First-principles data

SevenNet-l3i5 (machine-learned potential) gives BAlAsSb (No. 160) a volume of 21 Å³/atom.